Q: What does DFT-LDA give for tetragonal CrBaS2 in P4/nmm, No. 129?
A: The average DOS within approximately ±0.2 eV of the Fermi level is 0.337 states/eV per atom, the spin polarization near the Fermi level is -10.90 %, the highest spin moment of any atom is 2.950 μB, the magnetocrystalline anisotropy energy (MAE, easy axis positive) is 0.077 meV per atom, the magnetocrystalline anisotropy constant K (K > 0 for an easy axis) is 0.558 MJ/m³ and the element-resolved orbital moment for the most magnetic element is -0.030 μB.

Task: estimate the BEEF-vdW result for monoclinic Co2FeGe4 in C2/m, No. 12 (+2.4% biaxial strain in the (001) plane).
Answer: average DOS within approximately ±0.2 eV of the Fermi level 0.486 states/eV per atom, spin polarization near the Fermi level -7.83 % and highest spin moment of any atom 0.451 μB

Q: What does r²SCAN+rVV10 give for rhombohedral Pd3Co5 in R3m, No. 160 (at 10 GPa)?
A: The average DOS within approximately ±0.2 eV of the Fermi level is 0.800 states/eV per atom, the spin polarization near the Fermi level is -64.06 % and the highest spin moment of any atom is 2.123 μB.

Q: What does r2SCAN meta-GGA give for Co2SbO6 in P-31m?
A: The average DOS within approximately ±0.2 eV of the Fermi level is 0.469 states/eV per atom, the spin polarization near the Fermi level is -95.77 % and the highest spin moment of any atom is 0.301 μB.

Task: estimate the r2SCAN meta-GGA result for tetragonal AuRuTi4 in P4/mmm, No. 123.
Answer: average DOS within approximately ±0.2 eV of the Fermi level 0.559 states/eV per atom

Q: What does TASK give for Pb2SiGe2 in R3m (on the lattice of Sn2SiGe2)?
A: The average DOS within approximately ±0.2 eV of the Fermi level is 0.144 states/eV per atom.

Task: estimate the BEEF-vdW result for Hf4Ni3 in P6/mmm (on the lattice of Ta4Ni3).
Answer: average DOS within approximately ±0.2 eV of the Fermi level 0.677 states/eV per atom

Task: estimate the r²SCAN+SOC result for hexagonal PdTiGe in P-62m, No. 189 (+2.4% uniaxial strain along [0001]).
Answer: average DOS within approximately ±0.2 eV of the Fermi level 0.538 states/eV per atom, elastic strain energy 3.434 meV per atom and uniaxial stress (tension positive) 2.724 GPa